Simulation summary

Calculations on the (100) face of hafnium germanate (Cmmm, no. 65) (9.8 Å film) with DFT (PBE) yield a surface energy σ of 0.91 J m-2. With DFT (r2SCAN), we obtain for the (11-20) surface of ScGaAlN3 (P3m1) (6.4 Å film) a surface energy σ of 1.70 J m-2. With SevenNet-l3i5 (machine-learned potential), we obtain for the (001) surface of EuO (Fm-3m) (9.9 Å film) a surface energy σ of 0.44 J m-2. Calculations on the (110) surface of NaC (I41/acd) (11.8 Å film) with CHGNet 0.3.0 (machine-learned potential) yield a surface energy σ of 0.34 J m-2. With DFT (r2SCAN), we obtain for the (11-20) face of AlGa2Sb3 (P3m1, no. 156) (6.6 Å film) a surface energy σ of 0.62 J m-2. With PET-OMAD-S (machine-learned potential), we obtain for the (010) surface of Pb3Se2Te (C2/c) (19.8 Å film) a surface energy σ of 0.38 J m-2. With PW91, we obtain for the (001) face of tritantalum pentanitride (Cmcm, no. 63) (15.5 Å film) (remark: doubtful: it includes the strain energy of another functional's geometry) a surface energy σ of 1.70 J m-2. Calculations on the (100) surface of TiVO4 (P-421m) (9.1 Å film) with MACE-MPA-0 (machine-learned potential) yield a surface energy σ of 0.60 J m-2.